First-principles data

Li3AgMg2C4O12 [P1]
functional: r2SCAN+rVV10
remark: doubtful: it includes the strain energy of another functional's geometry
enthalpy of formation: -1.97 eV per atom

CrGaO3 [R32], neutral F_i center, supercell size: 40 atoms
functional: PBEsol
maximum displacement of a host atom from its unrelaxed position: 0.234 Å

Hf2CO [R-3m], (10-10) surface, 4.7 Å film
functional: PBEsol
mean nearest-neighbour distance: 2.116 Å
film thickness measured between the outermost atomic centers: 4.412 Å
shortest interatomic contact: 1.977 Å

delafossite LaCuO2 [R-3m], (11-20) surface, 5.7 Å film
functional: PBE
electron affinity: 1.53 eV